Simulation summary

PBEsol on HSE06 geometries run on MgO in Fm-3m, C on O's site, charge +3, spin 1/2, about Cs symmetry, nucleus: Mg with 5 O at 1.96 to 2.15 Å and 1 C at 2.19 Å, 2.19 Å from the atom with the most spin, mean of 2 alike (remark: this charge is never the stable one; the isotropic part lacks core polarization) finished: isotropic hyperfine constant a(²⁵Mg) = -0.57 MHz, axial component b of the ²⁵Mg hyperfine tensor (A∥ = A_iso + 2b) = -0.57 MHz
DD-PBE0 on HSE06 geometries run on low quartz (SiO₂), Mg-on-Si substitution adjacent to a B-on-Si substitution (MgSi–BSi), charge 0, spin 1/2, about C1 symmetry, nucleus: Mg with 4 O at 1.82 to 2.25 Å, part of the defect, 2.12 Å from the atom with the most spin (remark: the isotropic part lacks core polarization) finished: isotropic hyperfine constant a(²⁵Mg) = 1.83 MHz, axial component b of the ²⁵Mg hyperfine tensor (A∥ = A_iso + 2b) = -0.24 MHz